Calculated properties

crystal; symmetry; case; functional; remark; result
rock-salt PbSe; Fm-3m, cubic; neutral selenium vacancy (V_Se), 32-atom cell; HSE06; -; "net spin moment of the cell 0.000 μB; largest spin moment on one atom 0.000 μB"
Sn4ZrS2Se8; P3m1, trigonal; neutral selenium vacancy (V_Se) (site 5 of 8), 45-atom cell, from the pure elements; vdW-DF2; doubtful: it includes the strain energy of another functional's geometry; defect formation energy 0.42 eV
SnGa2Mn2(10-10) slab; P-3m1, trigonal; 7.5 Å film; PBEsol; -; net moment 1.03 μB per atom
Ir3Pt; I4/mmm; Cu substituting for Pt, 1 in 8; optB88-vdW; doubtful: it includes the strain energy of another functional's geometry; substitution energy 0.21 eV
ZrS2I2; P-1; -; PET-OMAD-S+D3(BJ) (machine-learned potential); -; bulk modulus 22 GPa
AlPtMnTi; F-43m, cubic; substitutional scandium on the titanium site (Sc_Ti), 1 in 8; HSE06; -; "theoretical widest gap near the Fermi level 0.970 eV; theoretical gap between filled and empty levels 0.000 eV"
AlGa3N4; R3m, rhombohedral; substitutional sulfur on the nitrogen site (S_N) (site 4 of 4), 1 in 16; SevenNet-0 (machine-learned potential); -; substitution energy 1.96 eV
Bi2AgS3F; P21/m, monoclinic; substitutional arsenic on the sulfur site (As_S) (6-fold site), 1 in 12; r2SCAN; -; substitution energy 1.55 eV
IrFeTa6; Pm-3, cubic; -; PET-OMat-S (machine-learned potential); -; "shear modulus (Hill average) 84.82 GPa; Young's modulus (Hill average) 224.8 GPa; elastic constant C11 386.7 GPa; elastic constant C12 127.8 GPa; elastic constant C44 63.50 GPa; highest zone-centre vibration of the computed cell 261.5 cm⁻¹"
Ti8MnWCo2; C2/m; -; LDA; -; energy of formation -0.20 eV per atom
Cr5V3; P4/mmm, tetragonal; -; r2SCAN; -; "lattice constant a 2.873 Å; lattice constant c 11.56 Å; density 7.181 g/cm³; mean distance to the nearest neighbour 2.470 Å; shortest distance between two atoms 2.443 Å"
Pt3Ru2; R-3m, rhombohedral; -; MACE-MPA-0 (machine-learned potential); -; energy of formation -0.02 eV per atom